Computed values

VRhPd intermetallic (space group I4mm)
functional: r2SCAN meta-GGA
field gradient Vzz (Pd): 4.99 ×10²¹ V/m²
field gradient's asymmetry (Pd): 0.06
quadrupole coupling size (Pd): 79.6 MHz
highest NQR line (Pd): 23.9 MHz

Ca$_{3}$Al$_{2}$Sn$_{2}$ intermetallic (space group Immm)
functional: r2SCAN meta-GGA
field gradient Vzz (Al): -1.64 ×10²¹ V/m²
field gradient's asymmetry (Al): 0.26
quadrupole coupling size (Al): 5.83 MHz
highest NQR line (Al): 1.73 MHz
field gradient Vzz (Sn): -3.38 ×10²¹ V/m²
field gradient's asymmetry (Sn): 0.00

Na3BaSr2BiAs2 (space group Amm2)
functional: r2SCAN+rVV10
field gradient Vzz (Ba): 10.9 ×10²¹ V/m²
field gradient's asymmetry (Ba): 0.09
quadrupole coupling size (Ba): 62.4 MHz
highest NQR line (Ba): 31.3 MHz
field gradient Vzz (Sr): 5.96 ×10²¹ V/m²
field gradient's asymmetry (Sr): 0.02

zirconium gold phosphide (Zr$_{2}$AuP) (space group R$\bar{3}$m)
functional: r2SCAN meta-GGA
field gradient Vzz (Zr): 1.86 ×10²¹ V/m²
field gradient's asymmetry (Zr): 0.00
quadrupole coupling size (Zr): 7.91 MHz
highest NQR line (Zr): 2.37 MHz
field gradient Vzz (P): -0.08 ×10²¹ V/m²
field gradient's asymmetry (P): 0.00

C$_{16}$H$_{22}$Cl$_{6}$F$_{2}$N$_{2}$Sn (space group P$\bar{1}$)
functional: r2SCAN+rVV10
field gradient Vzz (F): 27.3 ×10²¹ V/m²
field gradient's asymmetry (F): 0.19

NiCuAl intermetallic (space group Cmcm)
functional: r2SCAN meta-GGA
field gradient Vzz (Ni): -1.95 ×10²¹ V/m²
field gradient's asymmetry (Ni): 0.29
quadrupole coupling size (Ni): 7.65 MHz
highest NQR line (Ni): 3.88 MHz
field gradient Vzz (Cu): -0.90 ×10²¹ V/m²
field gradient's asymmetry (Cu): 0.35

CaAl intermetallic (space group Cmcm)
functional: r2SCAN meta-GGA
field gradient Vzz (Ca): 0.84 ×10²¹ V/m²
field gradient's asymmetry (Ca): 0.76
quadrupole coupling size (Ca): 0.832 MHz
highest NQR line (Ca): 0.167 MHz
field gradient Vzz (Al): 2.62 ×10²¹ V/m²
field gradient's asymmetry (Al): 0.05

CaCrIn$_{5}$ intermetallic (space group P4/mmm)
functional: r2SCAN meta-GGA
field gradient Vzz (Ca): -0.74 ×10²¹ V/m²
field gradient's asymmetry (Ca): 0.00
quadrupole coupling size (Ca): 0.731 MHz
highest NQR line (Ca): 0.157 MHz
field gradient Vzz (Cr): -0.67 ×10²¹ V/m²
field gradient's asymmetry (Cr): 0.00